DFT results

Ti2Pt2Ni2InAl [P-4m2], 9 GPa
functional: HSE06 hybrid DFT
lowest zone-center optical phonon frequency (negative if imaginary): 73.11 cm^-1

Fr2Tl2I3Br [Pm]
functional: HSE06 hybrid DFT
lowest zone-center optical phonon frequency (negative if imaginary): 12.27 cm^-1